First-principles data

* SrCoZnGa2 (space group P4/mmm): TM volume 19 Å^3/atom
* tetragonal Pt<sub>2</sub>Ta<sub>3</sub> (space group I4/mmm): MACE-MPA-0 (machine-learned potential) volume 17 Å^3/atom
* tetragonal Ir<sub>3</sub>FeHf<sub>4</sub> (space group I4/mmm): HSE06 hybrid DFT (remark: doubtful) volume 17 Å^3/atom
* orthorhombic NiCuCo<sub>2</sub>Mo<sub>4</sub> (space group Pmm2): DFT (PBEsol) volume 13 Å^3/atom